DFT results

Formula	Space group	Case	Functional	Remark	Change in work function (Φ − Φ_clean) [eV]
Cu	Fm3̄m	O adatom on the (100) surface, unreconstructed vicinal (9 1̄ 1) surface, steps along [011], terrace width 11.4 Å, one O per 7.6 Å of step length, O at a step site, bound to 2 step-edge and 2 terrace Cu atoms	PBEsol	converged only to about 0.04 eV	0.06